[LAK on r2SCAN geometries] amorphous InGaZnO4, In atom (with a share of the trapped electrons; neighbours O at 2.13, 2.16, 2.26, 2.34 and 2.47 Å; nearest metal In at 2.96 Å; 3.86 Å from the defect) at an O vacancy holding one H (charge -1; as H on metal; the missing O was bonded to 3 In; nearest metals In at 1.9 Å, In at 2.0 Å, In at 2.2 Å, Zn at 3.0 Å and In at 3.1 Å) (remark: such values missed their lab check, which had only other elements; a learned potential made the glass; it may ionize in a larger cell; metals trap two of the electrons, and in HSE06 such forms are almost never as stable as charge +1): ¹¹⁵In NQCC (C_Q) = -221 MHz, electric field gradient asymmetry parameter = 0.74